GeSi₉ (R3m, rhombohedral), point defect Ga(Ge), 1 in 4; DFT-LDA; calculated gap between filled and empty levels 0.000 eV
SnGe₄STe₄ (Cm, monoclinic), neutral point defect V(Te) (site 1 of 4), 30-atom cell; GGA-PBE; calculated gap between filled and empty levels 0.000 eV
ThHf2O6 (P-31m), N substituting for O, 2.78% N; HSE06 hybrid DFT; calculated gap between filled and empty levels 2.850 eV; net spin moment of the cell 1 μB; largest spin moment on one atom 0.662 μB
sapphire (Al₂O₃), point defect W(Al), 1 in 16; PBE0@PBE; calculated gap between filled and empty levels 4.073 eV; net spin moment of the cell 3 μB; largest spin moment on one atom 2.061 μB
In₃Al₅P₈ (Cm, monoclinic), neutral point defect Al(P) (site 7 of 8), 32-atom cell; r2SCAN meta-GGA; calculated gap between filled and empty levels 0.000 eV
wurtzite ZnSe, neutral point defect Hᵢ, 36-atom cell; HSE06@PBE; calculated gap between filled and empty levels 1.276 eV; net spin moment of the cell 1 μB; largest spin moment on one atom 0.153 μB
MgZnSe₂ (R3̄m, rhombohedral), neutral point defect Mgᵢ, 28-atom cell; r2SCAN meta-GGA (remark: doubtful); calculated gap between filled and empty levels 0.247 eV
WMoSeTe3 (P3m1), neutral Cu interstitial, 24-atom cell; optB88-vdW; calculated gap between filled and empty levels 0.000 eV
LaAlSi (I41md); MS2; calculated gap between filled and empty levels 0.039 eV
GeSi₂ (C2/m, monoclinic), neutral point defect V(Ge) (next to 3 Ge and 1 Si), 72-atom cell; rev-vdW-DF2; calculated gap between filled and empty levels 0.000 eV
graphite (C) (P6₃/mmc, hexagonal), neutral point defect V(C) (site 1 of 2), under +3% of biaxial strain in the (0001) plane, 48-atom cell; SCC-DFTB+LJ (tight binding) (remark: doubtful: the moment doesn't fit the electron count, so bands are partly filled on this k-mesh); calculated gap between filled and empty levels 0.000 eV
GaAl6As7 (Cm), neutral As vacancy (site 3 of 7), 42-atom cell; PBE+D4; calculated gap between filled and empty levels 0.000 eV
Ga₆P₃Sb₂As (P1, triclinic), point defect In(Ga) (site 1 of 3), 1 in 18; GGA-PBE; calculated gap between filled and empty levels 0.160 eV; calculated widest gap near the Fermi level 0.443 eV
InAs, neutral point defect Asᵢ, 32-atom cell; GGA-PBEsol (remark: doubtful: the moment doesn't fit the electron count, so bands are partly filled on this k-mesh); calculated gap between filled and empty levels 0.000 eV
Cd₃Ag₂Hg₁₀Te₁₅ (P1, triclinic), far pair; DFT-LDA; calculated gap between filled and empty levels 0.000 eV
SrCaTi₂O₆ (Cmcm, orthorhombic), point defect Fe(Ti), 25% Fe; GGA-PBEsol; calculated gap between filled and empty levels 0.000 eV
BiMn₂SbO₆ (R3, rhombohedral), point defect Cr(Mn) (site 1 of 2), 1 in 6; GGA-PBE; calculated gap between filled and empty levels 0.000 eV
In₃GaP₄ (P3m1, trigonal), neutral point defect V(P) (site 3 of 8), 48-atom cell; DFT-LDA; calculated gap between filled and empty levels 0.000 eV
Ga₆P₂As₃Sb (P3m1, trigonal), neutral point defect As(P) (site 1 of 2), 36-atom cell; DFT-LDA; calculated gap between filled and empty levels 0.000 eV
In₂Al₃As₅ (C2, monoclinic), neutral point defect In(As) (site 3 of 3), 40-atom cell; PBE0; calculated gap between filled and empty levels 1.230 eV
Hf₂ZrS₃Se₃ (P3m1, trigonal), point defect Sb(Se) (site 3 of 3), 1 in 12; PBE+D3(BJ) (remark: doubtful: the moment doesn't fit the electron count, so bands are partly filled on this k-mesh); calculated gap between filled and empty levels 0.000 eV
GeSi₂N₄ (Cc, monoclinic), point defect C(N) (site 4 of 4), 1 in 16; HSE06 hybrid DFT; calculated gap between filled and empty levels 2.390 eV; net spin moment of the cell 1 μB; largest spin moment on one atom 0.377 μB
Bi₃SbTe₆ (Cm, monoclinic), neutral point defect Sb(Bi) (site 3 of 3), 30-atom cell; PBE+D3(BJ); calculated gap between filled and empty levels 0.133 eV
BaSrTi₂O₆ (Pm, monoclinic), point defect N(O) (site 4 of 4), 1 in 18; GGA-PBEsol; calculated gap between filled and empty levels 0.168 eV